DFT results

| Crystal | Space group | Theory | Result |
|---|---|---|---|
| tavorite-type NaFe(SO4)F | - | HSE06 | computed Eg^dir 4.45 eV |
| barium copper antimonide (Ba3Cu4Sb4) | C2/m, monoclinic | r2SCAN+rVV10 | compression modulus 55 GPa |